Formula; Space group; Method; Remark; Energy of formation [eV/atom]; measured
antiperovskite Y3AlC; -; DFT-LDA; -; -0.45; -
Hf2Zr2GeSi; C2; r²SCAN; -; -0.78; -
CdCu6In; P-6m2, hexagonal; r2SCAN+D3(BJ); -; 0.01; -
MgCdPb4S2Se4; Cm, monoclinic; WC; doubtful: it includes the strain energy of another functional's geometry; -0.62; -
PtAu2Cu9; P-3m1, trigonal; HSE; -; -0.12; -
RbAg2F3; Immm, orthorhombic; PET-MAD-S 1.6 (machine-learned potential); -; -1.73; -
Ga4AlN2P3; R3m, rhombohedral; GGA-PBEsol; -; -0.30; -
HfZrNbN3; P-6m2, hexagonal; PET-MAD-S 1.6 (machine-learned potential); -; -1.75; -
SrSn2Ge2; P-3m1, trigonal; r2SCAN+D3(BJ); doubtful: it includes the strain energy of another functional's geometry; -0.27; -
Ni3Sn-type Ti3In; -; r2SCAN+rVV10; doubtful: it includes the strain energy of another functional's geometry; -0.20; -
Rb4OCl2; I4/mmm; WC; doubtful: it includes the strain energy of another functional's geometry; -1.53; -
Mg2Al2Se3Te2; P-3m1; r2SCAN+D3(BJ); -; -1.05; -
Mn2FeIn; P4/mmm; GGA-PBEsol; -; 0.30; -
chalcopyrite AGS; I-42d, tetragonal; rVV10; doubtful: it includes the strain energy of another functional's geometry; -0.60; formation enthalpy = -302.8 kJ/mol (298 K, EMF)
MnIrPtAl; F-43m; HSE; -; -0.89; -
Sr2CdBi2; Cmc2_1, orthorhombic; HSE; -; -0.85; -